Calculated properties

At the PBEsol on HSE06 geometries level, Cr_Zr in monoclinic zirconium(IV) oxide (charge 0, spin 1, about C1 symmetry, nucleus: O with 1 Cr at 1.88 Å and 2 Zr at 2.08 Å, 1.88 Å from the atom with the most spin) shows an isotropic hyperfine interaction with the oxygen-17 nucleus of 1.00 MHz, an anisotropic part b of the ¹⁷O hyperfine interaction (A∥ = a_iso + 2b) of 3.60 MHz, an electric quadrupole interaction constant eQV_zz/h of O-17 of -3.12 MHz and a spin-up minus spin-down electron count in the atom's Voronoi cell of 0.034 electrons.
According to G0W0@ωB97X-D3(BJ)//ωB97X-D3(BJ), gaseous ZnBr2 (name: zinc dibromide) (remark: not checked against measurements) has an ionization energy of occupied level 2, counted from the highest, degenerate levels grouped of 11.4 eV, an ionization energy of occupied level 3, counted from the highest, degenerate levels grouped of 12.1 eV, an ionization energy of occupied level 4, counted from the highest, degenerate levels grouped of 13.4 eV, an ionization energy of occupied level 5, counted from the highest, degenerate levels grouped of 18.7 eV, an ionization energy of occupied level 6, counted from the highest, degenerate levels grouped of 18.8 eV and an ionization energy of occupied level 7, counted from the highest, degenerate levels grouped of 24.1 eV.